crystal	symmetry	system	measured	method	remark	result
trigonal YScInN3	P3m1, trigonal	ε = -3% along [0001], all other strain components zero	-	GW (G0W0@PBE)	-	calculated bandgap 2.00 eV
monoclinic FeCoNi2Si8	Cm, monoclinic	-	-	PBE	-	cell volume per atom 13.0 Å^3/atom
tetragonal FeCoSi4	P4/mmm, tetragonal	-	-	PBE	-	cell volume per atom 12.9 Å^3/atom
trigonal SnHfS4	P-3m1, trigonal	-	-	rev-vdW-DF2	-	conduction-band effective mass 0.45 m0
rutile VO2	-	(110) biaxial strain, ε = -2.4%	-	PBEsol	-	strain perpendicular to the (110) plane 0.924 %
WS3	P-421m	-	-	PBE+D3(BJ)	-	ρ 3.881 g/cm^3; mean NN distance 2.175 angstrom; a 11.32 angstrom; c-axis lattice parameter 3.739 angstrom; shortest W–X distance (X any atom) 2.130 angstrom
trigonal In6N5P	P3m1, trigonal	-	-	PBE+D3	doubtful	electronic density of states near the Fermi level (within about 0.4 eV) 0.063 states/eV per atom
trigonal Si3Ge2Sn	P3m1, trigonal	-	-	PBEsol	without LO-TO splitting	top zone-centre optical mode 463 cm^-1
tetragonal KCuF2	P4/mmm, tetragonal	-	-	PBE	-	heat of formation -1.59 eV atom⁻¹
cubic HgFeAl4S8	F-43m, cubic	-	-	PBE	-	electronic density of states near the Fermi level (within about 0.4 eV) 0.196 states/eV per atom; spin polarisation near the Fermi level -99.06 %; largest local magnetic moment (spin contribution) 3.160 μ_B
4H-SiC	-	-	band gap 3.25 eV (4H, 300 K)	HSE06	-	calculated bandgap 3.14 eV
Mo2Se3Te	-	sheet	-	Stillinger-Weber (force field)	-	average in-plane Young's modulus Y2D 95.59 N/m